Calculated properties

At the PBE level, CeAsP (P4/nmm, no. 129) shows an energy of formation of -1.02 eV per atom.